{"compound": "YSc2InN4", "space_group": "Cmmm", "system": "-0.5% biaxial strain in the (001) plane", "method": "revTPSS", "strain energy per atom [meV per atom]": 0.941, "⟨σ_∥⟩ (tension positive) [GPa]": -2.007}
{"compound": "wurtzite ZnS", "space_group": "#186", "system": "uniaxial strain ε = +2.4% along [11-20]", "method": "Stillinger-Weber (force field)", "strain energy per atom [meV per atom]": 2.129, "tension-positive uniaxial stress [GPa]": 1.482}
{"compound": "WSTe", "space_group": "#160", "system": "-1% isotropic strain within the (0001) plane", "method": "PET-MAD-S 1.6+D3(BJ) (machine-learned potential)", "strain energy per atom [meV per atom]": 2.748, "⟨σ_∥⟩ (tension positive) [GPa]": -2.156}
{"compound": "BeCu2SiS4", "space_group": "I-42m", "system": "+2% biaxial strain in the (100) plane", "method": "r2SCAN+D4", "strain energy per atom [meV per atom]": 4.984, "⟨σ_∥⟩ (tension positive) [GPa]": 2.390}
{"compound": "AlTlLi2Se4", "space_group": "#82", "system": "-1% isotropic strain within the (001) plane", "method": "vdW-DF-C09", "strain energy per atom [meV per atom]": 0.497, "⟨σ_∥⟩ (tension positive) [GPa]": -0.319}
{"compound": "RhAgCaH6", "space_group": "#216", "system": "uniaxial strain ε = +0.75% along [001]", "method": "DFT-r2SCAN", "strain energy per atom [meV per atom]": 0.123, "tension-positive uniaxial stress [GPa]": 0.549}
{"compound": "rock-salt TiN", "space_group": "Fm-3m", "system": "+1% biaxial strain in the (001) plane", "method": "PET-MAD-S 1.6 (machine-learned potential)", "strain energy per atom [meV per atom]": 3.494, "⟨σ_∥⟩ (tension positive) [GPa]": 5.730}
{"compound": "Ga2Cu2STe3", "space_group": "#5", "system": "-1% isotropic strain within the (001) plane", "method": "N12", "strain energy per atom [meV per atom]": 1.679, "⟨σ_∥⟩ (tension positive) [GPa]": -0.964}
{"compound": "polar orthorhombic ZrO2", "system": "+1.2% [001]/[010] shear strain", "method": "DFT-PBEsol", "strain energy per atom [meV per atom]": 0.415, "stress in shear [GPa]": 0.987}
{"compound": "In2Tl3Cl2Br3", "space_group": "#8", "system": "-2.4% isotropic strain within the (001) plane", "method": "DFT-r2SCAN", "strain energy per atom [meV per atom]": 2.503, "⟨σ_∥⟩ (tension positive) [GPa]": -0.468}
{"compound": "In3Sc4N7", "space_group": "#160", "system": "[0001] axis strained by -4.5%, remaining dimensions unchanged", "method": "BEEF-vdW", "strain energy per atom [meV per atom]": 28.74, "tension-positive uniaxial stress [GPa]": -16.79}
{"compound": "Cs3Bi2Br9", "space_group": "P-3m1", "system": "-1.5% biaxial strain in the (0001) plane", "method": "DFT-PBEsol", "strain energy per atom [meV per atom]": 1.185, "⟨σ_∥⟩ (tension positive) [GPa]": -0.348}
{"compound": "CdCu2GeSe3Te", "space_group": "#8", "system": "uniaxial strain ε = -1% along [010]", "method": "vdW-DF3-opt2", "strain energy per atom [meV per atom]": 0.540, "tension-positive uniaxial stress [GPa]": -0.572}
{"compound": "AlCuSe2", "space_group": "#84", "system": "+2.25% biaxial strain parallel to (001), zero out-of-plane strain", "method": "DFT-PBEsol", "strain energy per atom [meV per atom]": 2.117, "⟨σ_∥⟩ (tension positive) [GPa]": 0.547}
{"compound": "Sr3Sc2O6", "space_group": "I4/mmm", "system": "-2.4% biaxial strain in the (001) plane", "method": "DFT-PBEsol", "remark": "doubtful: two programs disagree under PBEsol", "strain energy per atom [meV per atom]": 13.08}
{"compound": "1T-PtS2", "space_group": "P-3m1", "system": "-3% biaxial strain in the (10-10) plane", "method": "r2SCAN+D3(BJ)", "strain energy per atom [meV per atom]": 12.75, "⟨σ_∥⟩ (tension positive) [GPa]": -3.806}
{"compound": "hexagonal CdS", "system": "+1% isotropic strain within the (11-20) plane", "method": "Stillinger-Weber (force field)", "strain energy per atom [meV per atom]": 2.047, "⟨σ_∥⟩ (tension positive) [GPa]": 1.329}
{"compound": "Ga2AlN3", "space_group": "I-4m2", "system": "+1.6% uniaxial strain along [110], other dimensions held", "method": "PET-OMAD-S (machine-learned potential)", "strain energy per atom [meV per atom]": 2.389, "tension-positive uniaxial stress [GPa]": 4.276}
{"compound": "wurtzite InSb", "system": "[0001] axis strained by +1.5%, remaining dimensions unchanged", "method": "DFT-PBEsol", "strain energy per atom [meV per atom]": 2.021, "tension-positive uniaxial stress [GPa]": 1.233}
{"compound": "B19 PtV", "system": "uniaxial strain ε = +1.5% along [001]", "method": "PET-OMAD-S (machine-learned potential)", "strain energy per atom [meV per atom]": 3.400, "tension-positive uniaxial stress [GPa]": 5.045}
{"compound": "RuAl2", "space_group": "Fddd", "system": "+1% biaxial strain in the (100) plane, other dimensions held", "method": "DFT (LDA)", "strain energy per atom [meV per atom]": 3.708, "⟨σ_∥⟩ (tension positive) [GPa]": 4.442}
{"compound": "anti-ThCr2Si2-type BiGd2O2", "system": "[001] axis strained by +1%, remaining dimensions unchanged", "method": "MACE-MPA-0 (machine-learned potential)", "strain energy per atom [meV per atom]": 0.516, "tension-positive uniaxial stress [GPa]": 0.755}
{"compound": "zinc-blende ZnSe", "space_group": "F-43m", "system": "+1.5% uniaxial strain along [001]", "method": "r2SCAN+D3(BJ)-ATM", "strain energy per atom [meV per atom]": 0.817, "tension-positive uniaxial stress [GPa]": 0.792}
{"compound": "W3MoS3Se5", "space_group": "P3m1", "system": "-2% biaxial strain in the (0001) plane", "method": "GFN1-xTB (tight binding)", "remark": "doubtful: it relaxed to a cell whose proportions differ from the given one's by over 8%", "strain energy per atom [meV per atom]": 9.518, "⟨σ_∥⟩ (tension positive) [GPa]": -4.328}
{"compound": "RuSe2", "space_group": "#12", "system": "+2.4% [001]/[010] shear strain", "method": "HSE06+D3(BJ)", "strain energy per atom [meV per atom]": 2.817, "stress in shear [GPa]": 2.009}
{"compound": "α′-InAg3", "system": "+3.6% [110]/[001] shear strain", "method": "DFT-HSE06", "remark": "doubtful", "strain energy per atom [meV per atom]": 3.920}
{"compound": "Ga2Se2Te", "space_group": "I41md", "system": "-1.5% biaxial strain in the (110) plane", "method": "DFT-r2SCAN", "strain energy per atom [meV per atom]": 1.929, "⟨σ_∥⟩ (tension positive) [GPa]": -0.720}
{"compound": "SnGe4C", "space_group": "#119", "system": "+1.5% biaxial strain parallel to (001), zero out-of-plane strain", "method": "DFT-PBEsol", "strain energy per atom [meV per atom]": 4.371, "⟨σ_∥⟩ (tension positive) [GPa]": 2.384}
{"compound": "AgZnPO4", "space_group": "I-4", "system": "+0.8% biaxial strain in the (001) plane", "method": "PBEsol+U", "strain energy per atom [meV per atom]": 0.292, "⟨σ_∥⟩ (tension positive) [GPa]": 0.422}
{"compound": "delafossite InAgO2", "system": "uniaxial strain ε = +2.4% along [1-100]", "method": "DFT (LDA)", "strain energy per atom [meV per atom]": 3.305, "tension-positive uniaxial stress [GPa]": 3.074}
{"compound": "Zn4SSe3", "space_group": "#156", "system": "-1.5% isotropic strain within the (0001) plane", "method": "optB86b-vdW", "strain energy per atom [meV per atom]": 4.186, "⟨σ_∥⟩ (tension positive) [GPa]": -2.011}
{"compound": "AlGa2As3", "space_group": "#119", "system": "+2% isotropic strain within the (001) plane", "method": "GFN1-xTB (tight binding)", "strain energy per atom [meV per atom]": 4.288, "⟨σ_∥⟩ (tension positive) [GPa]": 1.383}